Compound	Symmetry	Theory	Net moment [μB/atom]
CdZn2O3	Cc	r2SCANh	0.00
Ni5SnAs	P4/mmm	r²SCAN	0.00
BaGe₂P₂	P4₂mc	r²SCAN	0.00
FeAl₆Si₂	P6̄2m	r²SCAN	0.00